According to HSE06, interstitial H (charge 0; as H on metal; nearest metals Zn at 1.7 Å, Ga at 2.2 Å, Ga at 2.7 Å, In at 2.9 Å and Zn at 3.2 Å) in amorphous InGaZnO4 (cooled at 3 K/ps) (remark: not checked against measurements; a learned potential made the glass) has an energy relative to the mean of the two neighbouring charge states (positive if this form is never stable, counting only the hydride at -1) of 2.11 eV. According to HSE06, an O vacancy (charge +1; the missing O was bonded to 4 In; nearest metals In at 1.9 Å, In at 2.1 Å, In at 2.3 Å, In at 2.8 Å and Zn at 3.8 Å) in amorphous InGaZnO_x (In/Ga/Zn molar ratio 3/1/1) (remark: not checked against measurements; a learned potential made the glass; the structure isn't a minimum in HSE06) has an energy relative to the mean of the two neighbouring charge states (positive if this form is never stable) of 1.37 eV.